{"formula": "ordered GeSe0.25S0.75", "sg": "No. 2", "case": "Ti_Ge defect, ordered alloy, 2i site 3-fold coordinated by S, average bond length 2.44 Å, elemental reservoirs", "xc": "rev-vdW-DF2 with HSE06 band edges", "remark": "not checked against measurements", "formation energy with Fermi level in mid gap [eV]": -0.70, "most stable charge with Fermi level in mid gap [e]": 0.00}
{"formula": "zinc-blende gallium monoarsenide", "case": "Ga_As–Ga_As, charge +1, spin 1/2, about Cs symmetry, nucleus: As with 4 Ga at 2.44 to 2.47 Å, 4.18 Å from the atom with the most spin, mean of 2 alike", "xc": "r2SCAN on HSE06 geometries", "remark": "the ground state is unsure", "quadrupole coupling eQVzz/h of ⁷⁵As [MHz]": 15.9, "net spin on the atom (in its Voronoi cell) [electrons]": 0.049}
{"formula": "Ge(111), with one H on each top Ge atom", "case": "etch step (*Ge)GeH3 + HCl(g) → *GeH + GeH3Cl(g) (HCl breaking the last Ge-Ge back bond), 1.25 nm² cell", "xc": "HSE06-D3(BJ)//r2SCAN+rVV10", "remark": "not checked against measurements", "adsorption energy before reaction (negative if bound) [eV]": -0.17, "reaction energy (from the separated reactants to the separated products) [eV]": 0.08, "reaction energy (from the separated reactants to the adsorbed products, before desorption) [eV]": -0.22, "desorption energy of the gaseous product [eV]": 0.30}
{"formula": "MgZnO2 (Pmc21) with In on 3.12% of the Zn sites (6.6×10²⁰ cm⁻³)", "case": "ordered alloy, periodic array of neutral dopants, at the undoped r2SCAN lattice, no spin-orbit coupling", "xc": "LAK on r2SCAN geometries", "remark": "not checked against measurements", "dopant scattering potential for electrons (rms matrix element times cell volume, between states 0.56 Å⁻¹ apart and 0.78 eV from the band edge) [eV Å³]": 220}
{"formula": "amorphous phase of In-Ga-Zn-O with 4:2:3 cation stoichiometry", "case": "hydroxyl's H at interstitial H (charge -1; with two electrons trapped on metals)", "xc": "DFT-r2SCAN", "remark": "such values missed their lab check, which had only other elements; a learned potential made the glass; most sites may ionize in a larger cell; some sites include a lasting rearrangement of the glass; most sites are probably less stable than at charge +1", "size of the quadrupole coupling C_Q of ²H (mean over 24 sites) [MHz]": 0.231, "size of the quadrupole coupling C_Q of ²H (lowest of 24 sites) [MHz]": 0.117, "size of the quadrupole coupling C_Q of ²H (highest of 24 sites) [MHz]": 0.290, "scatter (1σ) of the size of the quadrupole coupling C_Q of ²H (over 24 sites) [MHz]": 0.049}
{"formula": "Al7BN8", "sg": "No. 8", "case": "Ir_Al defect, ordered alloy, Wyckoff position 4b, coordinated by 4 N at an average distance of 1.90 Å", "xc": "DFT-HSE06", "distance from the Ir atom to its nearest neighbour, N (charge -3) [Å]": 2.10, "displacement of the Ir atom from the lattice site (charge -3) [Å]": 0.56, "distance from the Ir atom to its nearest neighbour, N (charge -4) [Å]": 2.09, "displacement of the Ir atom from the lattice site (charge -4) [Å]": 0.66}
{"formula": "Ba substituting for Pb at the head-to-tail 90° (101) domain wall in tetragonal PbTiO3", "case": "defect charge 0, position (0, 0, 0) in the cell of the nonpolar reference structure, wall area per defect 89 Å²", "xc": "r2SCAN+rVV10", "remark": "not checked against measurements; a lower bound", "highest overall climb for the wall to pass the defect (easier direction) [eV]": 0.124, "highest overall climb for the wall to pass the defect (harder direction) [eV]": 0.124, "barrier for the same area of wall without the defect [eV]": 0.043}
{"formula": "ordered Hf0.5Zr0.5O2", "sg": "No. 7", "case": "Y_Zr–Sc_Hf, polar orthorhombic phase, Hf and Zr in alternate (001) planes, charge -1, spin 1/2, about C1 symmetry, nucleus: Hf with 7 O at 2.04 to 2.22 Å, 2.17 Å from the atom with the most spin", "xc": "DFT-HSE06", "remark": "this charge is never the stable one", "net spin on the atom (in its Voronoi cell) [electrons]": -0.016, "net s spin on the atom (in its PAW sphere) [electrons]": -0.001, "net p spin on the atom (in its PAW sphere) [electrons]": -0.001, "net d spin on the atom (in its PAW sphere) [electrons]": -0.016}